Computed values

## unsupported 8-cation-layer (011) slab cleaved from ferroelectric o-Hf0.5Zr0.5O2 (Pca21), adsorbate-free, polar along c, Hf and Zr ordered in alternate layers
r2SCAN+rVV10 results
remark: this method missed its lab check; it may have no barrier to the lower form; only metastable
cation layer 7–8 spacing change vs. bulk (layer 1 at the positive polar face): -18.5 %